DFT results

MGGAC gives Ba₃CaO₄ [#65] a computed min. direct gap of 2.336 eV.
HSE06+D3 predicts that CH₃SiNO [#62] ((001)-plane biaxial strain: -2%) has a computed min. direct gap of 7.203 eV, a strain energy per atom of 0.721 meV atom⁻¹ and a ⟨σ_∥⟩ (tension positive) of -0.287 GPa.
TASK gives sodium diselenide [#64] a computed min. direct gap of 2.039 eV.
r²SCANh gives C32H34N2O2S2 [P-1] a computed min. direct gap of 1.516 eV.
HSEsol predicts that silver aluminum diselenide [#115] ((001)-plane biaxial strain: +1.5%) has a computed min. direct gap of 1.632 eV and a median optical transition energy of 6.312 eV. As measured, unstrained AgAlSe2 (chalcopyrite, I-42d) has a band gap of 2.55 eV.
MN12-SX gives Rb₂Li₄UO₆ [#164] a computed min. direct gap of 4.552 eV.
HSE gives thortveitite-type indium disilicate (-1.6% uniaxial strain parallel to [001]) a computed min. direct gap of 4.803 eV, a strain energy per atom of 1.654 meV atom⁻¹ and a uniaxial stress σ (positive in tension) of -2.511 GPa.
DD-r²SCANH gives thiourea (CH4N2S) [Pnma] a computed min. direct gap of 6.303 eV.
SCAN0 gives thallium antimony telluride [#166] (at p = 3 GPa) (remark: doubtful: the run may have ended in a false, metastable or unconverged electronic or spin state) a computed min. direct gap of 0.248 eV.
HSE gives AGS [#166] a computed min. direct gap of 0.913 eV. In experiments on AgGaS2 (chalcopyrite, I-42d), the band gap is 2.7 eV (298 K).
HSE predicts that RbKCl₂F₁₂ [#148] ((112̄0)-plane biaxial strain: -1%) has a computed min. direct gap of 4.641 eV.
DD-r²SCANH predicts that CsRbAs₂O₅ [#1] has a computed min. direct gap of 7.103 eV.
HSE gives NaAuC₂ [#123] ((001)-plane biaxial strain: -1%) a computed min. direct gap of 2.158 eV, a strain energy per atom of 0.607 meV atom⁻¹ and a ⟨σ_∥⟩ (tension positive) of -0.531 GPa.
GW (G0W0 from PBE) predicts that PCl₂ [#2] has a computed min. direct gap of 4.692 eV.
HSE predicts that Ag3GeF7 [R3m] has a computed min. direct gap of 2.807 eV and a median optical transition energy of 11.88 eV.
B1WC predicts that SiGeO₄ [#4] has a computed min. direct gap of 5.645 eV.
BEEF-vdW predicts that CCl₃F₃Si [#12] has a computed min. direct gap of 6.189 eV.
GW (G0W0 from HSE06) predicts that HfSi₅N₈ [#82] ((001)-plane biaxial strain: +2%) has a computed min. direct gap of 5.213 eV.
HSE gives Y₂Ag₂ZrSnS₈ [#12] a computed min. direct gap of 0.900 eV.
TASK predicts that CdHgZn2Te4 [Pm] (+2.4% biaxial strain in the (001) plane) has a computed min. direct gap of 1.099 eV.
HSE predicts that Ga₄Al₃As₃Sb₄ [#160] (with the lattice vectors of Ga₄Al₃P₃Sb₄) has a computed min. direct gap of 0.386 eV.
HSE predicts that Rb₂SrCdBi₂ [#115] has a computed min. direct gap of 0.572 eV and a reciprocal of the direction-averaged inverse hole effective mass of 0.611 m_0.
DD-r²SCANH gives ruthenium(VIII) oxide [#15] a computed min. direct gap of 4.754 eV.
HSE gives LiLuO₂ [#141] a computed min. direct gap of 5.769 eV.
TPSS predicts that Na2AgTlF6 [R3] has a computed min. direct gap of 1.337 eV.
HSE gives CsAsF4 [C2] a computed min. direct gap of 6.265 eV.
revM11 predicts that Pb5ZnSe3Te3 [P3m1] has a computed min. direct gap of 4.582 eV.
HSE gives YGaSe₃ [#62] a computed min. direct gap of 1.411 eV.
GGA-PBEsol gives Ga5P3As2 [C2] (-3% biaxial strain in the (010) plane) a computed min. direct gap of 1.380 eV. When GaP0.6As0.4 (alloy, F-43m) is measured, the smallest direct gap is 2.16 eV (polycrystal, 1e+17 carriers per cm³, 300 K, electroreflectance).
M08-SO gives ZrTi₂Pt₃Si₃ [#156] ((0001)-plane biaxial strain: +2%) a computed min. direct gap of 4.193 eV.
PBEsol+D3(BJ) predicts that Pb₃Be₃S₂Se₄ [#8] (+1.5% [010] uniaxial strain, lateral dimensions fixed) has a computed min. direct gap of 1.236 eV.
LDA gives HfZrPtS₃Se₃ [#8] a computed min. direct gap of 0.696 eV.